Compound	Space group	Functional	Result
Zn2Au10Sr	#69	r2SCAN meta-GGA	resistivity times mean free path along worst axis 18.5 ×10⁻¹⁶ Ω m²
HfZrAuIn	P4mm	r2SCAN meta-GGA	resistivity times mean free path along worst axis 22.0 ×10⁻¹⁶ Ω m²
Co5Fe	#189	r2SCAN meta-GGA	resistivity times mean free path along worst axis 8.28 ×10⁻¹⁶ Ω m²; spin polarisation of current 68 %
Ca2ZrRuO6	P21/c	r2SCAN meta-GGA	resistivity times mean free path along worst axis 321 ×10⁻¹⁶ Ω m²; spin polarisation of current -100 %
Cu9Mg2Pr	#194	r2SCAN meta-GGA	resistivity times mean free path along worst axis 21.8 ×10⁻¹⁶ Ω m²
AlScY2O	#123	r2SCAN meta-GGA	resistivity times mean free path along worst axis 14.6 ×10⁻¹⁶ Ω m²
In9Ni2Sr	#191	r2SCAN meta-GGA	resistivity times mean free path along worst axis 19.6 ×10⁻¹⁶ Ω m²
YCo4Si	P-6m2	r2SCAN meta-GGA	resistivity times mean free path along worst axis 13.3 ×10⁻¹⁶ Ω m²; spin polarisation of current 54 %